When hexagonal Nb4AlC3(0001) on pyroxene-type BiGaO3(001) is calculated with r2SCAN+rVV10, the minimum interfacial distance is 2.09 Å and the interface dipole is -0.428 eV.
When I4/mmm MoSi2(001) on R-3m Bi4Te3(01-15) is calculated with r2SCAN+rVV10, the minimum interfacial distance is 2.65 Å and the interface dipole is 0.416 eV.
We ran r2SCAN+rVV10 on Fddd BaAu2P4(001) on P42/mnm SnO2(110) and found that its minimum interfacial distance is 1.66 Å.
We ran r2SCAN+rVV10 on trigonal TiTe2(0001) on rock-salt LiI(111) and found that its minimum interfacial distance is 2.97 Å and its interface dipole is -0.0359 eV.